AlF3 (10-14) [R-3c] on CaF2 (110) [Fm-3m] / r2SCAN+rVV10 / W_sep: 1.15 J m⁻² / shortest nearest-neighbor distance across the interface: 1.75 Å / interface dipole (ID): 3.87 eV